First-principles data

| formula | symmetry | system | functional | remark | result |
|---|---|---|---|---|---|
| KPb2C2O6F | P63/mmc, #194 | two-dimensional crystal, 1-layer | rVV10 | - | ionization potential 5.22 eV |
| Hf3Co2Cu | P4/mmm, #123 | - | PET-OMat-S (machine-learned potential) | - | elastic constant C44 45.46 GPa; Poisson's ratio (Hill average) 0.363; longitudinal speed of sound in a polycrystal 3.971 km/s; transverse speed of sound in a polycrystal 1.840 km/s; elastic Debye temperature 244.4 K |
| Mg2CdHf3N6 | P31m, #157 | - | rSCAN | doubtful: it includes the strain energy of another functional's geometry | energy of mixing from MgHfN2 and CdHfN2 in the P3m1 structure -1.472 meV/atom |
| Pt12Ni3Cu | P4/mmm | Ag substituting for Pt (site 3 of 5), 4.17% Ag | OFR2 | - | density of states within about 0.4 eV of the Fermi level 1.228 states/eV per atom; spin polarisation near the Fermi level -23.19 %; largest spin moment on one atom 0.658 μB |